Calculated properties

Ca2SnGeN4 in Pmn21 by HSE06 => high-frequency dielectric constant 5.09, refractive index (RI) 2.26, optical birefringence 0.210, optical reflectivity at photon energies below Eg 0.149, electronic polarisability 16.7 Å³ per formula unit